Calculated properties

CdZnSiO4 [Imma] by MACE-MPA-0 (machine-learned potential) -> lowest optical phonon at the zone centre (negative if imaginary) -55.62 cm⁻¹
B2 VMn, shear strain of +3.6% between the [001] and [110] directions by TPSS -> mean Fermi velocity 5.477 10⁵ m/s, energy relative to the unstrained cell 5.156 meV/atom, shear stress 3.865 GPa
Ba3WO6 [R-3], +1.6% biaxial strain in the (0001) plane by DFT-r2SCAN -> strain normal to the (0001) plane -2.002 %
VCl2 (vanadium dichloride) [C2/m] by r2SCAN+rVV10 -> volume 21.1 Å³ per atom
ordered Sc0.5Al0.5BN2 [Pm], uniaxial [001] strain of -2% by DFT-PBEsol -> energy relative to the unstrained cell 3.100 meV/atom, uniaxial stress, positive in tension -5.697 GPa
Sc2GeSb2Se7 [P-3m1] by DFT (LDA) -> theoretical band gap 0.27 eV
Li2GeTeO6 [R3], (11-20) plane strained biaxially by -1% by PET-OMat-S (machine-learned potential) -> energy relative to the unstrained cell 1.928 meV/atom, mean in-plane stress, positive in tension -3.282 GPa
zinc-blende GaP [F-43m] by DFT-PBE -> bulk modulus 77 GPa; vs experiment: bulk modulus = 88.8 GPa (single crystal, 300 K, from single-crystal elastic constants)
ordered GaP0.625As0.25Sb0.125 [R3m] by DFT-PBEsol -> volume 21.7 Å³ per atom
GeBiSb3Te7 [P3m1] by r2SCAN+rVV10 -> theoretical band gap 0.36 eV
CdGa2Bi2 [Cmmm] by MACE-MPA-0 (machine-learned potential) (remark: without LO-TO splitting) -> highest zone-center phonon 141 cm⁻¹
ordered BaGeSe1.5Te1.5 [Cm] by DFT (LDA) -> mean distance from the Ba site to its 6 nearest neighbours 3.304 Å
Ta2W3CN4 [Amm2], +1% uniaxial strain along [001] by revPBE -> theoretical band gap 0.00 eV
CuAl [Pm-3m] by AM05 (remark: without LO-TO splitting) -> highest zone-center phonon 260 cm⁻¹
InP3O9 (indium metaphosphate) [Cc], biaxially strained by +1.6% in the (001) plane, cell otherwise fixed by SevenNet-0 (machine-learned potential) -> energy relative to the unstrained cell 2.779 meV/atom, mean in-plane stress, positive in tension 1.958 GPa
TiSiC2 [P63mc] by SevenNet-l3i5 (machine-learned potential) -> volume 12.0 Å³ per atom